Calculated properties

Calculations on tetrakis(dimethylamido)hafnium adsorbed on a full inhibitor layer of bis(dimethylamino)dimethylsilane (bound by SiMe2(NMe2)2 → SiC4H12N* + C2H6N*; 1.3 per nm²), less one molecule per cell, on distorted cubic TaN(100), bare (1.54 nm² cell) with r²SCAN+rVV10 (remark: the ideal slab's distortion is peculiar to this cell) yield a shortest adsorbate–surface N–Ta distance (N of the adsorbate, Ta of the surface) of 2.31 Å, a shortest adsorbate–surface Hf–N distance (Hf of the adsorbate, N of the surface) of 2.04 Å, a z(Hf, precursor) − z(top heavy atom, undisturbed layer) of -0.9 Å and a net QTAIM (Bader) charge of the adsorbed species of -0.25 e.